DFT results

Task: estimate the r2SCAN meta-GGA result for monoclinic TlBSe3 (#9).
Answer: largest Pockels coefficient 8.71 pm/V, largest n3r 192 pm/V and largest n3r over the permittivity along the field 9.94 pm/V

Q: What does r2SCAN meta-GGA give for zinc-blende ZnS (#216)?
A: The largest Pockels coefficient is 2.09 pm/V, the largest n3r is 26.5 pm/V, the largest n3r over the permittivity along the field is 3.11 pm/V and the refractive index is 2.33.
As measured, ZnS (F-43m) has a refractive index of 2.3 (cubic, at 1060 nm, 298 K).

Task: estimate the r²SCAN and r²SCAN+rVV10 result for monoclinic calcium amidoborane (#5).
Answer: largest Pockels coefficient 1.15 pm/V, largest n3r 5.44 pm/V and largest n3r over the permittivity along the field 0.94 pm/V

Q: What does r²SCAN and r²SCAN+rVV10 give for orthorhombic Re2O13S2 (#32)?
A: The largest Pockels coefficient is 8.62 pm/V, the largest n3r is 46.5 pm/V and the largest n3r over the permittivity along the field is 5.23 pm/V.

Q: What does r²SCAN and r²SCAN+rVV10 give for monoclinic C2H9Ag2N2S3Sb (#7)?
A: The largest Pockels coefficient is 3.56 pm/V, the largest n3r is 40.5 pm/V and the largest n3r over the permittivity along the field is 4.42 pm/V.

Q: What does r2SCAN meta-GGA give for triclinic Ta2LaSrO3N3 (#1)?
A: The largest Pockels coefficient is 54.5 pm/V, the largest n3r is 1193 pm/V and the largest n3r over the permittivity along the field is 15.9 pm/V.

Q: What does r²SCAN and r²SCAN+rVV10 give for tetragonal AgTmTe2 (#113)?
A: The largest Pockels coefficient is 1.17 pm/V, the largest n3r is 35.3 pm/V and the largest n3r over the permittivity along the field is 1.97 pm/V.

Q: What does r2SCAN meta-GGA give for tetragonal ScCu2LaO2Se2 (#99)?
A: The largest Pockels coefficient is 10.3 pm/V, the largest n3r is 229 pm/V and the largest n3r over the permittivity along the field is 5.70 pm/V.

Q: What does r2SCAN meta-GGA give for LaTiSbO6 (P312)?
A: The largest Pockels coefficient is 3.82 pm/V, the largest n3r is 34.5 pm/V and the largest n3r over the permittivity along the field is 1.53 pm/V.

Q: What does r2SCAN meta-GGA give for orthorhombic ordered Mg0.5Zn0.5S (#26)?
A: The largest Pockels coefficient is 0.41 pm/V, the largest n3r is 3.98 pm/V and the largest n3r over the permittivity along the field is 0.52 pm/V.

Task: estimate the r2SCAN meta-GGA result for Cd5(BO3)3F (Cm).
Answer: largest Pockels coefficient 3.04 pm/V, largest n3r 20.1 pm/V and largest n3r over the permittivity along the field 1.72 pm/V

Task: estimate the r²SCAN and r²SCAN+rVV10 result for monoclinic potassium tetrabromozincate (#4).
Answer: largest Pockels coefficient 3.08 pm/V, largest n3r 14.4 pm/V and largest n3r over the permittivity along the field 1.70 pm/V

Task: estimate the r²SCAN and r²SCAN+rVV10 result for tetragonal SnZn2Se4 (#82).
Answer: largest Pockels coefficient 5.12 pm/V, largest n3r 99.8 pm/V and largest n3r over the permittivity along the field 9.60 pm/V

Q: What does r2SCAN meta-GGA give for monoclinic ordered ZnGeAs1.5P0.5 (#5)?
A: The largest Pockels coefficient is 4.26 pm/V, the largest n3r is 192 pm/V and the largest n3r over the permittivity along the field is 13.4 pm/V.

Q: What does r2SCAN meta-GGA give for Ba2MgGe2O7 (P-421m)?
A: The largest Pockels coefficient is 0.35 pm/V, the largest n3r is 1.81 pm/V and the largest n3r over the permittivity along the field is 0.20 pm/V.

Task: estimate the r²SCAN and r²SCAN+rVV10 result for monoclinic Ag2BaSiSe2S2 (#5).
Answer: largest Pockels coefficient 5.29 pm/V, largest n3r 78.8 pm/V and largest n3r over the permittivity along the field 6.04 pm/V

Task: estimate the r²SCAN and r²SCAN+rVV10 result for Ga2Te2Se (Cc).
Answer: largest Pockels coefficient 7.61 pm/V, largest n3r 211 pm/V and largest n3r over the permittivity along the field 17.1 pm/V

Q: What does r2SCAN meta-GGA give for orthorhombic zinc metagermanate (#38)?
A: The largest Pockels coefficient is 1.40 pm/V, the largest n3r is 7.14 pm/V and the largest n3r over the permittivity along the field is 1.13 pm/V.

Task: estimate the r2SCAN meta-GGA result for Li2SiF6 (P321).
Answer: largest Pockels coefficient 0.13 pm/V, largest n3r 0.34 pm/V and largest n3r over the permittivity along the field 0.06 pm/V

Q: What does r²SCAN and r²SCAN+rVV10 give for orthorhombic ZnSr2Sb2 (#36)?
A: The largest Pockels coefficient is 2.82 pm/V, the largest n3r is 92.3 pm/V and the largest n3r over the permittivity along the field is 5.42 pm/V.

Task: estimate the r2SCAN meta-GGA result for MgCdS2 (Cm).
Answer: largest Pockels coefficient 2.18 pm/V, largest n3r 20.7 pm/V and largest n3r over the permittivity along the field 2.76 pm/V

Task: estimate the r2SCAN meta-GGA result for tetragonal ZnBeGe2As4 (#82).
Answer: largest Pockels coefficient 2.57 pm/V, largest n3r 109 pm/V and largest n3r over the permittivity along the field 8.08 pm/V

Q: What does r2SCAN meta-GGA give for Bi7Ta3O18 (P1)?
A: The largest Pockels coefficient is 5.69 pm/V, the largest n3r is 74.3 pm/V and the largest n3r over the permittivity along the field is 1.62 pm/V.

Task: estimate the r2SCAN meta-GGA result for orthorhombic lithium zinc germanate (#31).
Answer: largest Pockels coefficient 1.42 pm/V, largest n3r 7.92 pm/V and largest n3r over the permittivity along the field 1.12 pm/V

Task: estimate the r2SCAN meta-GGA result for monoclinic ordered RuSe0.5S1.5 (#4).
Answer: largest Pockels coefficient 0.31 pm/V, largest n3r 18.1 pm/V and largest n3r over the permittivity along the field 0.98 pm/V

Q: What does r2SCAN meta-GGA give for orthorhombic beryllium silicon nitride (#33)?
A: The largest Pockels coefficient is 1.17 pm/V, the largest n3r is 10.7 pm/V and the largest n3r over the permittivity along the field is 1.18 pm/V.

Q: What does r2SCAN meta-GGA give for orthorhombic lithium orthoniobate (#31)?
A: The largest Pockels coefficient is 1.18 pm/V, the largest n3r is 6.72 pm/V and the largest n3r over the permittivity along the field is 0.90 pm/V.

Q: What does r2SCAN meta-GGA give for luzonite Ga3AlAs4 (P-43m)?
A: The largest Pockels coefficient is 2.25 pm/V, the largest n3r is 77.6 pm/V, the largest n3r over the permittivity along the field is 6.16 pm/V and the refractive index is 3.257.

Q: What does r²SCAN and r²SCAN+rVV10 give for monoclinic LaKSiSe4 (#4)?
A: The largest Pockels coefficient is 2.07 pm/V, the largest n3r is 22.7 pm/V and the largest n3r over the permittivity along the field is 1.69 pm/V.

Task: estimate the r2SCAN meta-GGA result for orthorhombic ZnCa3O4 (#31).
Answer: largest Pockels coefficient 3.26 pm/V, largest n3r 20.5 pm/V and largest n3r over the permittivity along the field 1.42 pm/V

Task: estimate the r2SCAN meta-GGA result for orthorhombic Nd4O4Se3 (#38).
Answer: largest Pockels coefficient 8.37 pm/V, largest n3r 264 pm/V and largest n3r over the permittivity along the field 22.8 pm/V

Task: estimate the r2SCAN meta-GGA result for orthorhombic AlNaP2S6 (#43).
Answer: largest Pockels coefficient 0.96 pm/V, largest n3r 9.92 pm/V and largest n3r over the permittivity along the field 1.17 pm/V